Computed values

crystal  space group  system  functional  remark  result
face-centered cubic technetium (001) surface  -  thickness t = 15.5 Å  DFT-LDA  -  electronic density of states near the Fermi level (within about 0.2 eV) 1.166 states/eV per atom
HfTa2C3 (110) surface  I4/mmm  thickness t = 6.7 Å  DFT (PBEsol)  -  electronic density of states near the Fermi level (within about 0.2 eV) 0.217 states/eV per atom
cubic columbium carbide (001) surface  -  thickness t = 17.7 Å  DFT-LDA  -  electronic density of states near the Fermi level (within about 0.2 eV) 0.378 states/eV per atom
dibarium nitride (Ba2N)  R-3m  -  DFT (PBE)  -  electronic density of states near the Fermi level (within about 0.2 eV) 0.613 states/eV per atom; average electron speed at the Fermi level 2.806 10⁵ m/s
MoAlSi (0001) surface  P3212  thickness t = 8.8 Å  DFT (PBEsol)  -  electronic density of states near the Fermi level (within about 0.2 eV) 0.656 states/eV per atom
AuO2  -  (001) film, about 7 Å thick, with Sb for the outermost Au  PBE+D3(BJ)  -  electronic density of states near the Fermi level (within about 0.2 eV) 0.261 states/eV per atom
LaFeSi (100) surface  P4/nmm  thickness t = 6.1 Å  vdW-DF-C09  -  electronic density of states near the Fermi level (within about 0.2 eV) 1.020 states/eV per atom; spin polarization P close to the Fermi level -33.67 %; maximum local spin moment 1.296 μB
VTaC2  R-3m  -  DFT (PBEsol)  -  electronic density of states near the Fermi level (within about 0.2 eV) 0.413 states/eV per atom; average electron speed at the Fermi level 4.880 10⁵ m/s
Ta2NbP3  P-62m  (10-10) surface, 4.9 Å film  r2SCAN meta-GGA  -  electronic density of states near the Fermi level (within about 0.2 eV) 0.759 states/eV per atom
TaMoN2 (10-10) surface  P-3m1  thickness t = 4.9 Å  DFT-LDA  doubtful  electronic density of states near the Fermi level (within about 0.2 eV) 0.382 states/eV per atom
AuInSn (11-20) surface  P3m1  thickness t = 3.7 Å  DFT (PBE)  -  electronic density of states near the Fermi level (within about 0.2 eV) 0.643 states/eV per atom
L10 AuCu  P4/mmm  -  DFT (PBE)  -  electronic density of states near the Fermi level (within about 0.2 eV) 0.292 states/eV per atom; average electron speed at the Fermi level 11.63 10⁵ m/s
D024 TiPd3  P63/mmc  (0001) surface, 11.3 Å film  DFT (PBE)  doubtful  electronic density of states near the Fermi level (within about 0.2 eV) 0.307 states/eV per atom
La3ScGe3  P-6m2  -  PW91  doubtful  electronic density of states near the Fermi level (within about 0.2 eV) 0.307 states/eV per atom
tetragonal rutile vanadium(IV) oxide  -  -  DFT (PBE)  -  electronic density of states near the Fermi level (within about 0.2 eV) 0.790 states/eV per atom
TaPt3  Pmmn  -  DFT (PBEsol)  -  electronic density of states near the Fermi level (within about 0.2 eV) 0.554 states/eV per atom
WMo4  Fmmm  -  DFT (PBEsol)  -  electronic density of states near the Fermi level (within about 0.2 eV) 0.591 states/eV per atom
TiCrS2  P-3m1  (10-10) surface, 8.8 Å film  DFT (PBE)  -  electronic density of states near the Fermi level (within about 0.2 eV) 0.596 states/eV per atom; spin polarization P close to the Fermi level -26.74 %; maximum local spin moment 3.105 μB
ordered InP0.5Sb0.5 (11-20) surface  R-3m  thickness t = 8.0 Å  DFT (PBEsol)  -  electronic density of states near the Fermi level (within about 0.2 eV) 0.422 states/eV per atom
Fe2Co5 (100) surface  C2/m  thickness t = 11.8 Å  DFT (PBE)  -  electronic density of states near the Fermi level (within about 0.2 eV) 1.109 states/eV per atom; spin polarization P close to the Fermi level -72.21 %; maximum local spin moment 2.916 μB
metallic silver (Ag)  -  (001) slab, thickness t = 6.1 Å  rev-vdW-DF2  -  electronic density of states near the Fermi level (within about 0.2 eV) 0.278 states/eV per atom
rock-salt scandium monoselenide (001) surface  -  thickness t = 21.6 Å  PW91  -  electronic density of states near the Fermi level (within about 0.2 eV) 0.577 states/eV per atom
RuFe2Ni (110) surface  P4/mmm  thickness t = 8.4 Å  AM05  -  electronic density of states near the Fermi level (within about 0.2 eV) 1.515 states/eV per atom; spin polarization P close to the Fermi level 0.44 %; maximum local spin moment 2.981 μB
CoPdNi  -  (11-20) film, about 8 Å thick  DFT-LDA  -  electronic density of states near the Fermi level (within about 0.2 eV) 1.304 states/eV per atom; spin polarization P close to the Fermi level -71.79 %; maximum local spin moment 1.918 μB